{"formula": "non-crystalline In-Ga oxide of metal composition In:Ga = 1:1", "case": "O atom (neighbours Ga at 1.82 Å (which has 4 O), Ga at 1.87 Å (4 O), In at 2.14 Å (5 O); 2.8 Å from the defect) at an O vacancy (charge +1; the missing O was bonded to 1 In and 2 Ga; nearest metals Ga at 1.6 Å, In at 2.1 Å, Ga at 2.8 Å, In at 3.4 Å and Ga at 3.5 Å)", "xc": "LAK on r²SCAN geometries", "remark": "not checked against measurements; a learned potential made the glass", "isotropic component of the ¹⁷O hyperfine tensor [MHz]": -47.5, "¹⁷O HFC tensor principal value of least magnitude [MHz]": -40.5, "¹⁷O hyperfine coupling A_yy (intermediate-magnitude principal value) [MHz]": -40.6, "¹⁷O HFC tensor principal value of greatest magnitude [MHz]": -61.4}
{"formula": "GaAs", "sg": "F4̄3m", "case": "gold on the gallium sublattice at the As-core 30° Shockley partial dislocation, Burgers vector 1/6⟨112⟩, line along ⟨110⟩, glide plane (111), core structure: glide set, with its core atoms paired along the line, one defect per 16.0 Å of line", "xc": "HSE06 on r²SCAN geometries", "remark": "the same calculation in r2SCAN missed its lab check in Si; includes the potential of a charged line, which depends on the cell", "defect–dislocation binding energy for q = -1, positive for attraction [eV]": 1.12}
{"formula": "non-crystalline In-Ga oxide of metal composition In:Ga = 1:5", "case": "In atom (with a share of the trapped electrons; neighbours O at 2.10, 2.19, 2.23 and 2.28 Å; nearest metal Ga at 2.62 Å; 4.56 Å from the defect) at interstitial H (charge -1; as a hydroxyl; nearest metals Ga at 2.5 Å, Ga at 2.5 Å, Ga at 2.6 Å, Ga at 2.6 Å and Ga at 3.0 Å)", "xc": "HSE06 on r²SCAN geometries", "remark": "such values missed their lab check, which had only other elements; a learned potential made the glass; metals trap two of the electrons, and in HSE06 such forms are almost never as stable as charge +1", "indium-115 quadrupolar coupling C_Q [MHz]": 357, "electric field gradient asymmetry parameter": 0.34}
{"formula": "F- and NH-containing amorphous Si₃N₄ after atomic rearrangement", "case": "one impact of a neutral 5 eV H atom, impinging along the normal, aimed 0.1 Å from the highest Si, with the line 0.69 Å from an F atom 0.6 Å over the top and 0.10 Å from an Si atom 0.8 Å under the top, surface at 0 K, depths below the host's highest atom (above it negative)", "xc": "r²SCAN molecular dynamics", "remark": "the total energy wasn't well conserved; one trajectory, not a mean; a learned potential made the glass", "potential energy gain after 0.3 fs [eV]": -0.01, "potential energy gain after 2.3 fs [eV]": 0.03, "potential energy gain after 4.4 fs [eV]": 0.35, "potential energy gain after 6.6 fs [eV]": 1.69, "potential energy gain after 9.5 fs [eV]": 2.70, "potential energy gain after 12.3 fs [eV]": 1.15}
{"formula": "Cu diffusion along the coincident-site Rh(111)/SiO₂(0001) heterointerface (O-terminated α-quartz SiO₂)", "case": "13:4 surface unit cells, twist angle 13.9°, in-plane strain in SiO₂ of -1.5% and -1.5%", "xc": "r2SCAN meta-GGA", "remark": "this method missed its lab check; an idealized interface", "Q = E_f + E_m along [1̄01] (E_f = 0 if no defect must form) [eV]": 1.40, "Q = E_f + E_m along [12̄1] (E_f = 0 if no defect must form) [eV]": 1.40, "change in diffusion activation energy from bulk to boundary (direction of lowest activation energy) [eV]": -2.04, "effective boundary activation energy with segregation, Q_gb + E_seg, minus the bulk activation energy (lowest-Q direction) [eV]": -2.58}
{"formula": "Ir", "sg": "Fm3̄m", "case": "Rh randomly substituted for Ir, 5.8 defects per 100 lattice sites", "xc": "r²SCAN on PBEsol geometries", "approx. Ir share of PDOS(E_F) [%]": 93, "approx. Rh share of PDOS(E_F) [%]": 7}
{"formula": "gas-phase proton-transfer reaction TaH₃(CH₃O)₂ + H₂ → TaH₄(CH₃O) + CH₃OH", "xc": "ωB97X-D3(BJ)", "S(products) − S(reactants) at 298 K and 1 bar [J/(mol K)]": 41.7, "ΔZPVE from reactants to products [kJ mol⁻¹]": 14.7}
{"formula": "non-polar orthorhombic (Pbcn) HfO2 with S on 6.25% of the anion sites", "case": "Hf₃₂O₆₀S₄ periodic cell, no epitaxial constraint, relaxed lattice", "xc": "DFT (PBEsol)", "remark": "not checked against measurements", "theoretical band-gap energy (counting any defect levels) [eV]": 3.31}
{"formula": "adsorbate-free W (110) facet", "case": "surface W atom (bonded to 10 W, and to Cl and W of the adsorbate; 0.1 Å above the adsorbate-free surface's top heavy atom) beside reacted WOCl4 (split into ClOW (on W) and 3 × Cl (on W)), coverage 0.88 × 10¹⁴ cm⁻²", "xc": "RPBE ΔSCF on r²SCAN+rVV10 geometries", "remark": "its lab check passed, but had no case like this; other products may be lower", "W 4f7/2 binding energy (referenced to the Fermi level, calibrated to one measured line) [eV]": 31.42, "W 4f7/2 relative binding energy (substrate line set to zero) [eV]": 0.03}
{"formula": "reaction 3 Ni(tmeda)Cl2(g) + 7 AlI3(g) → Ni3Al(s) + 6 AlClI2(g) + 3 tmeda(g) + 9/2 I2(g)", "case": "tmeda: tetramethylethylenediamine", "xc": "ωB97M(2) with measured sublimation enthalpies and rev-vdW-DF2's formation energy of the solid", "remark": "the same calculation in ωB97M-V missed its lab check", "reaction enthalpy at 298 K [eV]": 5.93}
{"formula": "wurtzite AlN", "sg": "P6₃mc", "case": "scandium–titanium complex (Sc_Al–Ti_Al), charge 0, spin 1/2, about Cs symmetry, nucleus: Ti with 4 N at 1.96 to 2.04 Å, part of the defect and with the most spin", "xc": "r²SCAN on HSE06 geometries", "remark": "transition-metal guests' couplings missed their lab check; much of the isotropic part may be the PAW potential's error; the orbital term is left out, and may be large; in a test radical the isotropic part was over 25% off the all-electron value", "isotropic part of the ⁴⁷Ti hyperfine tensor [MHz]": 19.7}
{"formula": "amorphous In-Zn oxide (In:Zn = 1:2)", "case": "In atom (bonded to 5 O; 3.45 Å from the defect) at an O vacancy holding one H (charge +1; as H on metal; the missing O was bonded to 1 In and 3 Zn; nearest metals Zn at 1.9 Å, Zn at 2.0 Å, In at 2.3 Å, Zn at 2.6 Å and Zn at 3.4 Å)", "xc": "r2SCAN meta-GGA", "remark": "not checked against measurements; a learned potential made the glass; without the cell's charged background, about 0.2 eV higher per unit of positive charge; with the core hole its sign may differ", "In 1s BE shift (initial state only) vs. mean In BE of the defect-free film [eV]": 0.58, "initial-state ΔBE(In 1s) vs. the same atom without the defect [eV]": -0.04}
{"formula": "zinc-blende Si₀.₅Ge₀.₅", "sg": "F4̄3m", "case": "phosphorus–vacancy complex (P_Si–V_Si), ordered alloy, total magnetic moment 2 μB for q = -1 and 1 μB for q = -2", "xc": "DD-r²SCAN", "remark": "the same atoms are lower as another defect; the spin is unsure; from an extrapolated curve; such barriers missed their lab check, and real ones can be far lower", "classical electron capture barrier at charge -1 from the configuration coordinate diagram [eV]": 0.02, "classical hole capture barrier at charge -2 from the configuration coordinate diagram [eV]": 0.87}
{"formula": "single Ta adatom on hydroxylated monoclinic HfO2(-111), with 2.3 terminal OH and 2.3 bridging OH per nm²", "case": "surface reaction allowed", "xc": "HSE06+D3(BJ)//r²SCAN+rVV10", "remark": "the same calculation in r2SCAN+rVV10 missed its lab check; may include a change of the surface itself; it reacts with the surface, and a lower structure may well be missing", "binding energy relative to the free atom (positive = bound) [eV]": 3.96}
{"formula": "ScAl₃", "sg": "Pm3̄m", "case": "Ta randomly substituted for Sc, c = 2.9/100 per lattice site, or 12% relative to Sc sites only, static ions, directional average", "xc": "PBEsol + Kubo-Greenwood", "remark": "the extrapolation to zero broadening is over 20% unsure", "ρ_0 [μΩ cm]": 13.8, "residual electrical resistivity normalized by defect concentration [μΩ cm per % of sites]": 4.8}
{"formula": "single Os atom adsorbed on TiN(111) with a complete O overlayer at the bulk-continuation N sites", "xc": "rev-vdW-DF2", "remark": "the same calculation in r2SCAN+rVV10 missed its lab check on metal adatoms; the adatom is metastable, as it's lower once it enters or rearranges the surface; an idealized termination", "adatom adsorption energy, E_ads = E(slab+atom) − E(slab) − E(atom) [eV]": -3.236}
{"formula": "reaction CH3* → CH2* + H* on Al-terminated Al3Ta(110) precovered with 8.6 CH3 per nm²", "case": "1.4 nm² of surface per periodic cell", "xc": "harmonic transition-state theory on RPBE//rev-vdW-DF2", "remark": "the layer has a lower arrangement that the search missed; the layer rearranges into a higher form than its reference, and a lower one may exist; a lower path, on which other bonds change too, may exist; the barrier may be too low, as DFT didn't follow the whole path", "decadic logarithm of the forward rate coefficient in s⁻¹ at 200 °C": 4.6, "decadic logarithm of the forward rate coefficient in s⁻¹ at 300 °C": 6.0, "decadic logarithm of the forward rate coefficient in s⁻¹ at 400 °C": 7.0}
{"formula": "inward diffusion of N at the Si-terminated C49-TiSi2(021) surface", "case": "axes a < c < b, the most weakly bound atom of an adsorbed layer of 4.9 N atoms/nm² (4 per cell), with the others left on the surface, from its most stable site on the surface to that up to 2.37 Å deep", "xc": "rev-vdW-DF2", "remark": "not checked against measurements; the real surface would probably be partly covered by its own adatoms", "overall ΔE‡ (no ZPE correction) [eV]": 1.31, "change in the energy barrier on including zero-point energy [eV]": -0.02, "ν_0(300 °C) [s⁻¹]": 5.5e+12}
{"formula": "ferroelectric Pca2_1 ZrO₂(001) film sandwiched between Re(0001) electrodes under short-circuit conditions", "case": "thickness 8 cation layers, hcp-Re strained to the film's in-plane lattice, single domain, abrupt interfaces, cubic fluorite as the polarization reference", "xc": "r²SCAN+rVV10", "remark": "this method missed its lab check; the electrode is strained by up to 6.0%; includes any change in the interface's bonding", "electron barrier change ΔΦ_n upon polarization switching (away from the electrode minus toward it) [eV]": -0.90, "λ_eff of the electrode/film interface [angstrom]": -0.062}
{"formula": "amorphous Al3O3N", "case": "reaction Al-N + H2 → Al-H + H-N of one molecule with one Al-N bond, at one 2.04 Å bond picked for a low transition state, with the attacked Al bonded to 1 O and 3 N, and the leaving N to 4 Al at angles of 107°, 110° and 112° to the bond, in the product", "xc": "r²SCAN+rVV10", "remark": "a learned potential made the glass", "d(Al–N) between the attacked and leaving atoms [angstrom]": 3.36, "d(Al–H) between the attacked atom and the attacking atom from the molecule [angstrom]": 1.60, "distance between the attacking H of the molecule and the transferred H [angstrom]": 3.26, "N(leaving)–H(transferred) distance [angstrom]": 1.02}
{"formula": "dissociation of adsorbed H₂O into adsorbed OH and H on CH₂CHCH₂-precovered Mo(321) (2.7 CH₂CHCH₂ per nm²)", "case": "1.11 nm² of surface per periodic cell", "xc": "harmonic transition-state theory on optB88-vdW//rev-vdW-DF2", "remark": "the same calculation in rev-vdW-DF2 missed its lab check on clean surfaces' barriers", "lg(k_rev/s⁻¹) at 300 °C, site-normalised, unit coverages": -3.5}
{"formula": "cluster of 5 rhenium atoms on a bare (101̄0)-oriented wurtzite ZnO substrate", "xc": "r²SCAN+rVV10", "remark": "this method missed its lab check; reactions weren't searched for, so a lower one may exist", "energy difference E(surface bonds broken) − E(lowest intact form) [eV]": -2.31}
{"formula": "porous carbon-doped oxide (SiCOH) with a methyl-to-silicon ratio of 2:3 (Si₂₇C₁₈O₄₅H₅₄ supercell)", "case": "reaction Si-O + H2S → Si-SH + H-O of one molecule with one Si-O bond, at one typical 1.61 Å bond of the attacked SiO4 unit, leaving O shared by 2 Si with a bond angle of 149°, transition-state values", "xc": "r²SCAN+rVV10", "remark": "the glass is a bond-switching model", "Bader charge on the attacked Si atom [e]": 3.14, "QTAIM charge of the leaving O atom [e]": -1.54, "AIM charge on the sulfur atom from the reactant molecule [e]": -0.48, "net atomic charge of the transferred H from Bader analysis [e]": 0.55}
{"formula": "TeO₂ in non-crystalline form", "case": "reaction Te-O + NH3 → Te-NH2 + H-O of one molecule with one Te-O bond, at one 1.84 Å bond picked for a low transition state, with the attacked Te bonded to 4 O, and the leaving O to 1 Te", "xc": "r²SCAN+rVV10", "remark": "barely checked against measurements; a learned potential made the glass; probably about 0.2 eV too low, to judge by coupled cluster on molecules; the attacked bond doesn't fully break", "energy of the activated complex relative to the free gas and the bare glass [eV]": 0.95, "transition-state energy above the molecule's lowest state beside the bond [eV]": 0.82}